cubic RuSi in Pm-3m, helium interstitial, at 1 bar He, assuming no compound formation; RPBE on rescaled r2SCAN geometries (remark: not checked against measurements); log₁₀ c_eq (dissolved He atoms per host atom, T = 100 °C) -88.6; log₁₀ c_eq (dissolved He atoms per host atom, T = 400 °C) -51.7; log₁₀ c_eq (dissolved He atoms per host atom, T = 800 °C) -34.6
interstitial H near the HfO2/GaN(0001) interface, 1.3 Å inside the amorphous HfO2 from interface 1, where it meets the Ga face (0001) of GaN, charge +1 geometry bonded to 1 O, charge -1 geometry bonded to 2 Hf; HISS (remark: one site in one model; includes a wider rearrangement of the stack; the H stays a proton, with its electrons on the stack's own atoms; not converged with the cell's size; the same calculation in HSE06 missed its lab check); U_eff (q = 0) -2.38 eV
Hf0.5Zr0.5O2:Sr (Pca2₁, 3.12% cation-site substitution, 1.56% of O sites vacant for charge balance), Zr16Hf15SrO63 SQS supercell, one configuration, matched to the polar phase's (111) plane at +2% biaxial strain, own lowest-energy orientation; LDA (remark: not checked against measurements); energy relative to the polar orthorhombic Pca2_1 film 0.0 meV per formula unit
amorphous In-Ga-Zn-O (In:Ga:Zn = 5:1:6), O atom (bonded to 3 In and 1 Zn; 3.56 Å from the defect) at interstitial H (charge +1; as a hydroxyl; nearest metals Zn at 2.5 Å, Zn at 2.5 Å, Zn at 2.5 Å, Zn at 2.6 Å and Zn at 2.8 Å); HSE06 on r2SCAN geometries (remark: such values missed their lab check; a learned potential made the glass; includes a lasting rearrangement of the glass); ¹⁷O C_Q -1.86 MHz
diamond cubic Si in Fd-3m, Pt on Si's site next to S on Si's site, net spin 1 μB at charge -1 and 0 μB at charge -2, in a metastable form at charge -1; HSE06 (remark: it has rearranged away from the named sites; one charge is never the lowest (negative U); such values missed their lab check); FWHM at 0 K of the luminescence from electron capture by a centre of charge -1 0.12 eV; full width at half maximum of the emission band at 0 K for hole capture at charge -2 0.06 eV
tetragonal HfSiO4 in I41/amd, substitutional lanthanum on the hafnium site, μ_tot(q = 0) = 1 μB, μ_tot(q = -1) = 0 μB; DD-r2SCAN (remark: such values missed their lab check); reorganization energy in charge state 0, from the optimized geometry of charge state -1 0.95 eV; Huang–Rhys factor S for relaxation in charge state 0 from the geometry of charge state -1 26; effective vibrational energy ħΩ of the charge 0 state along the 0/-1 configuration coordinate 28 meV; reorganization energy in charge state -1, from the optimized geometry of charge state 0 1.79 eV; Huang–Rhys factor S for relaxation in charge state -1 from the geometry of charge state 0 51; effective vibrational energy ħΩ of the charge -1 state along the 0/-1 configuration coordinate 31 meV
amorphous ternary oxide containing indium and gallium in a mole ratio of 2 to 1, O atom (bonded to 3 In and 1 Ga at 1.90 to 2.35 Å), defect-free, melt-quenched sample 4; HSE06 on r2SCAN geometries (remark: such values missed their lab check; a learned potential made the glass); ¹⁷O C_Q -2.42 MHz
reaction 2 Ni(iPr-amd)2(g) + SiCl4(g) + 8 H2(g) → Ni2Si(s) + 4 CH3CH(CH3)NCHCH3(g) + 4 CH3CHCH2(g) + 4 HCl(g) + 4 NH3(g), iPr-amd: N,N'-diisopropylacetamidinate; RPBE//rev-vdW-DF2 (remark: this method missed its lab check, putting depositions too far uphill); ΔE_rxn (electronic) -2.78 eV; reaction free energy at 200 °C with each gas at 1 bar -7.77 eV; reaction free energy at 300 °C with each gas at 1 bar -8.90 eV; reaction free energy at 400 °C with each gas at 1 bar -10.00 eV
the reaction Co(acac)3(g) + 2 SiH4(g) → CoSi2(s) + 9/2 C2H2(g) + 6 CO(g) + 10 H2(g), acac: acetylacetonate; rev-vdW-DF2 (remark: this method missed its lab check, putting depositions too far uphill); ΔE_rxn (electronic) 19.02 eV; reaction free energy at 200 °C with each gas at 1 bar 4.79 eV; reaction free energy at 300 °C with each gas at 1 bar 2.29 eV; reaction free energy at 400 °C with each gas at 1 bar -0.22 eV
otherwise clean InAs(111)B-2×2, reaction Cl* → Cl(g) (desorption of a radical) at a surface As adatom, a neighbouring As bears nothing, 1.92 nm² cell; r2SCAN+rVV10; r_As-Cl of the bond to be broken, before breaking 2.24 Å
cubic HfC in Fm-3m, scandium diffusing by the vacancy mechanism, substitutional on the Hf site, paired with V_Hf; r²SCAN; net atomic charge of Sc from Bader analysis, lowest-energy state 1.70 e; magnetic moment of Sc in the lowest-energy state 0 μB; relaxation volume in the lowest-energy state 1.4 Å^3; shortest Sc-C distance in the lowest-energy state 2.21 Å
tetragonal WSi2 in I4/mmm, W_Si antisite paired with an Si interstitial, lowest-energy configuration found; PBEsol + dilute-defect thermodynamics with r2SCAN vibrations (remark: not checked against measurements; may not be converged with the cell's size); log10 of the equilibrium defect concentration per lattice site at 400 °C in the stoichiometric crystal -64.7; base-10 logarithm of the equilibrium number of defects per lattice site at 400 °C in off-stoichiometric material with 0.2 at.% excess silicon -76.8; base-10 logarithm of the equilibrium number of defects per lattice site at 400 °C in off-stoichiometric material with 0.2 at.% excess tungsten -45.0
wurtzite GaN in P63mc, defect pair of substitutional fluorine on the nitrogen site and substitutional indium on the gallium site, lowest-energy structure taken separately for each charge; DD-r2SCAN (remark: not checked against measurements); (2+/0) thermodynamic transition level above the valence band edge 2.59 eV; pressure coefficient of the (+2/0) transition level relative to the valence band maximum -6 meV/GPa; pressure derivative of the (+2/0) level depth below the conduction-band minimum 43 meV/GPa
HfZrO4 in Pc, Al on Hf's site next to Ta on Hf's site, an ordered alloy, in its lowest form at each charge; HSE06 (remark: the supercell may bias an open shell's anisotropy; not checked against measurements); slope of defect formation energy vs. (001) biaxial tensile strain, charge state +1, Fermi level at VBM 112 meV/%; strain derivative of the defect formation energy under uniaxial tension along [100], charge state +1, Fermi level at the VBM -6 meV/%
amorphous GeO2, one HF molecule, at one cell's lowest site, centred 2.54 Å from the nearest atom of the undisturbed glass, closest contact H to O 1.59 Å, at rest; r2SCAN+rVV10 (remark: a learned potential made the glass); highest harmonic normal-mode frequency of the gas species with the glass network fixed 3160 cm⁻¹; 2nd highest harmonic eigenfrequency of the guest with the glass immobilised 970 cm⁻¹; harmonic wavenumber ν̃ of the 3rd highest guest mode in a rigid glass matrix 700 cm⁻¹; guest harm. vib. freq. (4th highest, glass fixed) 240 cm⁻¹; guest harm. vib. freq. (5th highest, glass fixed) 170 cm⁻¹; guest harm. vib. freq. (6th highest, glass fixed) 150 cm⁻¹
OH⁻/N(CH3)4⁺ etching of the Si-H bond of the SiH2(GeH3)-H cluster (model for SiGe) in water, associative mechanism, not the lowest pathway located, 3 additional explicit waters, preformed etchant complex at 1 mol/L; ωB97M-V/C-PCM//B3LYP-D4 (remark: this method missed its lab check); ΔG‡ at 25 °C (maximum rise in G from the reactants or any prior minimum) 67.7 kJ/mol
third transition state in the aqueous cleavage of the Ge-Ge bond of Ge(GeH3)(OH)2-GeH3 (a cluster model of germanium) by OH⁻, 2 further explicit waters, etchant at 1 mol/L, associative path; at this point: H transfer; B3LYP-D4/C-PCM; length of the Ge–Ge bond to the leaving group 4.135 Å; imaginary-mode frequency ν_i (magnitude) 1384 cm⁻¹
Ta in P42/mnm, He migration by the interstitial mechanism; PBEsol on rescaled r2SCAN geometries (remark: not checked against measurements); migration energy E_m along [001] excluding zero-point energy 0.51 eV; diffusion barrier along [001] with r2SCAN zero-point correction 0.49 eV
a Ga vacancy near the interface of SiO2 on the polar faces of GaN, 3.9 Å into the GaN from interface 2, the N face, (000-1), of GaN against SiO2, at a site bonded to 4 N; r²SCAN (remark: one site in one model; a metastable level in HSE06; the defect moves or rebonds away from this site; not converged with the cell's size; the same calculation in HSE06 missed its lab check); ε(+2/+1) − E_VBM, GaN 0.55 eV
sphalerite-type CdTe, substitutional copper on the cadmium site, μ_tot(q = 0) = 1 μB, μ_tot(q = -1) = 0 μB; r²SCAN; configuration coordinate displacement ΔQ for the 0/-1 transition 2.30 amu^½ Å; maximum atomic displacement between charge states 0 and -1 0.06 Å
pristine Pt(111), surface Pt atom (bonded to 9 Pt, and to F of the adsorbate; level with the adsorbate-free surface's top heavy atom) beside the adsorbed product of the step MoF6 → MoF5* + F*, 0.94 nm⁻² coverage; r2SCAN on r2SCAN+rVV10 geometries (remark: the program warned about the relaxation's electronic state; the product may have lower forms); ground-state Bader charge of Pt 0.30 e; net Bader charge of the core-ionized platinum atom, core-hole charge included 0.28 e
amorphous In-Ga-Zn-O (In:Ga:Zn = 2:3:1), Zn atom (bonded to 4 O; to 5 O without the defect; 2.67 Å from the defect) at an O vacancy (charge +2; the missing O was bonded to 2 In, 1 Ga and 1 Zn; nearest metals In at 2.3 Å, In at 2.6 Å, Zn at 2.7 Å, Ga at 2.7 Å and In at 3.4 Å); r²SCAN (remark: not checked against measurements; a learned potential made the glass; without the cell's charged background, about 0.2 eV higher per unit of positive charge; with the core hole its sign may differ); initial-state Zn 1s core-level shift (CLS) from the mean Zn binding energy in the defect-free film 0.59 eV; defect-induced initial-state shift in the Zn 1s binding energy of the same atom 0.38 eV
InP (F-43m) at a substitutional Mn doping level of 6.1×10²⁰ cm⁻³ (In-site dopant fraction x = 3.12%), periodic charge-neutral dopants, lattice of the undoped crystal from vdW-corrected r2SCAN (rVV10), site point group -43m, no spin-orbit coupling; r²SCAN (remark: not checked against measurements); doping-induced valence band edge shift (aligned at the host cores) 0.080 eV; Bloch spectral weight of the VB edge 81 %; proportion of the VBM wavefunction residing on Mn 8.6 %; valence band edge spin splitting (minority minus majority) -0.302 eV; energy shift of the bottom of the conduction band on doping, with the cores of the host atoms lined up 0.066 eV; conduction-band-edge spectral weight after doping 98 %
sphalerite (ZnS), substitutional vanadium on the zinc site, μ_tot(q = +1) = 2 μB, μ_tot(q = 0) = 3 μB; r²SCAN; configuration coordinate displacement ΔQ for the +1/0 transition 2.44 amu^½ Å; maximum atomic displacement between charge states +1 and 0 0.23 Å
mono-H diamond(100)-(2×1), one H per dimer atom, etch step (*C)2(*CH)CH + H(g) → (*C)2CH2 + *CH• (H• breaking the C-C dimer bond), A = 1.01 nm² per surface cell; transition-state theory on r2SCAN+rVV10 (remark: this method missed its lab check on barriers; semilocal DFT tends to lower or remove radicals' barriers); log10 of the reaction rate per free site (s⁻¹) from the gas at 1 Torr and 25 °C -17.9; log10 of the reaction rate per free site (s⁻¹) from the gas at 1 Torr and 250 °C -7.9; log10 of the reaction rate per free site (s⁻¹) from the gas at 1 Torr and 600 °C -2.6; log10 of the rate constant (s⁻¹) from the adsorbed state at 25 °C -13.0
reaction Si3H8* → SiH3SiH2SiH2* + H* on Si-terminated C54-TiSi2(111) precovered with 3.9 (Cp) per nm², lateral cell area: 1.82 nm²; RPBE//rev-vdW-DF2 (remark: the layer has a lower arrangement that the search missed; the barrier may be too high, as the path starts above the reactants' lowest state; the barrier may be too low, as DFT didn't follow the whole path; it binds differently on the clean surface; the clean surface's cell may differ in width); change in apparent activation energy relative to the clean surface, both measured from the gas phase 2.48 eV
rhombohedral Bi2Se3 in R-3m, Mo on Bi's site, in the growth that favours it most, with chemical potentials relative to the elements of -0.8 eV for Mo and 0 eV for Bi; r2SCAN+rVV10 with HSE06 band edges (remark: not checked against measurements); formation energy at the VBM for charge state +3 0.90 eV; formation energy at the VBM for charge state +2 0.99 eV; formation energy at the VBM for charge state +1 1.09 eV; formation energy at the VBM for charge state 0 1.31 eV; energy of defect formation with the Fermi level at the gap centre 1.31 eV
Ge(110):H (1 H per top Ge), etch step (*Ge)(*GeH)2Ge(NH2) + HCl(g) → (*Ge)(*GeH)GeCl(NH2) + *GeH2 (HCl breaking the Ge-Ge chain bond), 1.36 nm² slab model; HSE06-D3(BJ)//r2SCAN+rVV10 with a ωB97M-V cluster correction (remark: r2SCAN+rVV10 missed its lab check on barriers; a higher saddle may lie on the way; a proton is already shared or passed in the adsorbed state); energy barrier from the adsorbed reactants to the transition state 2.09 eV
surface-fluorinated monoclinic HfO2(-111) (F areal density 18.3 nm⁻²), one impact of a neutral 25 eV Ar atom, 55° from the surface normal, b = 1.85 Å from F (1.2 Å above the top) and b = 0.91 Å from F (0.9 Å above the top), T_slab = 0 K, depth below the uppermost host atom, negative above; r2SCAN molecular dynamics (remark: the total energy wasn't well conserved; one trajectory, not a mean); total kinetic energy of the slab atoms after 36.8 fs 0.32 eV; total kinetic energy of the slab atoms after 42.9 fs 0.86 eV; total kinetic energy of the slab atoms after 57.5 fs 6.02 eV; total kinetic energy of the slab atoms after 66.9 fs 6.35 eV; total kinetic energy of the slab atoms after 80.7 fs 13.24 eV; total kinetic energy of the slab atoms after 130.1 fs 8.09 eV
NbI5 adsorbed on Si-terminated NbSi2(10-12) precovered with 6.5 CH3 per nm², 1.53 nm² cell; rev-vdW-DF2 (remark: the surface itself rearranges; includes a transfer of charge that depends on the cell, and is probably overstated; may include a further rebuilding of the surface); r_max(Nb–I), adsorbate-internal bonds 2.76 Å
the reaction Al(C2H5)3* → Al(C2H5)2* + C2H5* on Al-terminated γ-TiAl(110) precovered with 8.8 Cl per nm², 1.37 nm² cell; r2SCAN+rVV10//rev-vdW-DF2 (remark: the same calculation in rev-vdW-DF2 missed its lab check on clean surfaces' barriers; the surface itself rearranges; counts from the reactant's rearranged layer; the top may be too high, as its layer is in a higher form than the reactant's; the search may have missed a lower arrangement of the layer; may include a further rebuilding of the surface; the layer is metastable; any barrier to entering the layer is left out; the slab's lower magnetic state isn't used); E_TS − E(gas-phase reactant) -0.28 eV
W(110) with 0.9 F/nm² on the terrace, etch step *WF5 + *F → WF6(g) (the W is an adatom, and takes F from the terrace), A = 1.13 nm² per surface cell; transition-state theory on RPBE//r2SCAN+rVV10 (remark: not checked against measurements; a higher saddle may lie on the way; its electronic state is in doubt; the initial surface has a lower form; the path was followed in a higher electronic state; the products lie above the transition state; the saddle may be that of another motion; this method's largest rise lies between other states); log10(k/s⁻¹) for barrier crossing at 25 °C -13.9; log10(k/s⁻¹) for barrier crossing at 250 °C -2.4; log10(k/s⁻¹) for barrier crossing at 600 °C 3.8